First-principles data

[diffusion Monte Carlo on cohesion (with LDA's fixed nodes, against r²SCAN)] monoclinic AlBO3 (C2/c, no. 15): DMC correction to the cohesive energy = -0.01 eV per atom
[diffusion Monte Carlo on cohesion (with LDA's fixed nodes, against r²SCAN)] Be2SiO4 (I-42d): DMC correction to the cohesive energy = -0.11 eV per atom
[diffusion Monte Carlo on cohesion (with LDA's fixed nodes, against r²SCAN+rVV10)] monoclinic LiOH·H2O (C2/m, no. 12): DMC correction to the cohesive energy = -0.04 eV per atom
[diffusion Monte Carlo on cohesion (with LDA's fixed nodes, against r²SCAN+rVV10)] orthorhombic B6S (Pbcm, no. 57): DMC correction to the cohesive energy = -0.26 eV per atom